At the HSE06+D3(BJ) level, Ta₆Te₃S (Amm2) (-2% uniaxial strain along [010]) shows a volume of 20 Å³ per atom. At the PET-MAD-S 1.6+D3(BJ) (machine-learned potential) level, Ba₄Zn₂As₃P (Cm) shows a volume of 29 Å³ per atom.